DFT results

[r²SCAN] β-brass (CuZn) in Pm-3m, (211) slab: work function = 4.46 eV
[r2SCAN+rVV10] Bi3SnO7 in C222_1: largest atomic moment = 0.22 μB, magnetisation = 0.00 T, lead of parallel spins over the best other order = -5 meV per magnetic atom
[r2SCAN+rVV10] Mg14Sb9 in R-3m: formation energy = -0.31 eV/atom
[r²SCAN] Ni2Al2Si in P-3m1, (11-20) slab (remark: on (11−20), nearest to Ni): barrier to splitting gaseous H2 in r2SCAN = 0.17 eV